First-principles data

Calculations on CoSn-type iron monostannide with r²SCAN yield an E_form of 0.07 eV per atom.